compound  system  theory  remark  result
amorphous Ga-Zn oxide (Ga:Zn = 2:1)  O atom (bonded to 3 Ga; 3.14 Å from the defect) at interstitial H (charge -1; as H on metal; nearest metals Ga at 1.6 Å, Ga at 3.3 Å, Ga at 3.4 Å, Ga at 3.5 Å and Ga at 3.5 Å)  LAK on r²SCAN geometries  such values missed their lab check; a learned potential made the glass; usually not the lowest form at this charge  ¹⁷O QCC (C_Q) 5.67 MHz
germanium (Ge)  substitutional nitrogen atom paired with a substitutional arsenic atom, at the measured lattice, charge 0, C3v symmetry, atom: the defect's N, with 3 Ge as neighbours  r2SCAN  -  Einstein wavenumber ν̃_E in the stiffest direction with the remaining atoms held fixed 552 cm-1; ν̃_E (intermediate-stiffness axis, all other atoms fixed) 551 cm-1; single-atom vibrational frequency in the softest direction with all other atoms frozen 231 cm-1